amorphous HfO2 with 6.7 OH per nm², reaction O-H* + Y(MeCp)3 → O-Y(MeCp)2* + MeCpH (Y(MeCp)3 = tris(methylcyclopentadienyl)yttrium) at a full inhibitor layer of butanethiol (bound by BuSH + OH* → C4H9S* + H2O; 3.3 per nm²), less one molecule per cell,, 1.19 nm² cell by HSE06-D3(BJ)//r2SCAN+rVV10 (remark: not checked against measurements; one patch of a glass that a learned potential made; the separated products may be too high) => reaction energy from the separated reactants to the separated products -0.39 eV
pristine (100) surface of TiN, bis(ethylcyclopentadienyl)ruthenium adsorbed on a full inhibitor layer of butanoic acid (bound by nPrCOOH → C4H7O2* + ½ H2; 5.6 per nm²), cell footprint 1.78 nm² by r2SCAN+rVV10 (remark: not checked against measurements) => energy of molecular adsorption, with negative values meaning bound -0.62 eV